PBE+D3(BJ) gives a film with its surfaces parallel to the (10-10) planes of AlAs (aluminum arsenide) (about 14 Å thick, with N for the outermost As) a theoretical bandgap of 1.0 eV.
rVV10 predicts that the (0 0 1) face of rocksalt aluminum nitride (4.0 Å film) has a theoretical bandgap of 2.6 eV. In experiments on bulk AlN (wurtzite, P63mc), the band gap is 6.1 eV (0 K).
r²SCAN gives the (0 1 0) face of palladium phosphide Pd₃P [Pnma] (3.7 Å film) a theoretical bandgap of 0.0 eV. In experiments on bulk Pd3P (Fe3C type, oP16, Pnma), the band gap is 0 eV (a metal, no gap).
PBE0@PBE gives In₆Al₅GaS₆Se₆ [P31m] a theoretical bandgap of 2.6 eV.